Calculated properties

r²SCAN+SOC run on Ag2HgSnS3Se (Cm), +1% uniaxial strain along [010] finished: cell volume per atom = 25 Å^3/atom
mBEEF run on monoclinic LuScIn2N4 (P2/m) finished: electron band mass = 0.22 m0